When one He atom in MgAl2O4 in the amorphous state (at one cell's bottleneck, in a ring of 3 Al, 1 Mg and 4 O atoms, centred 1.79 Å from the nearest atom of the undisturbed glass, closest contact He to Al 1.87 Å, at the transition state) is calculated with r2SCAN+rVV10 (remark: a learned potential made the glass), the Bader atomic charge Q(He) is -0.07 e, the largest single-atom displacement of the glass network is 0.20 Å and the ΔE_strain of the amorphous host is 0.21 eV. When one He atom in WO3 in the amorphous state (guest stationary in the most stable position of one cell, its centre 3.51 Å from the nearest atom of the empty glass, nearest guest–host pair He–O at 3.50 Å) is calculated with r2SCAN+rVV10 (remark: a learned potential made the glass; its cells are open ones, with large voids), the Bader atomic charge Q(He) is 0.00 e, the largest single-atom displacement of the glass network is 0.04 Å and the ΔE_strain of the amorphous host is 0.00 eV.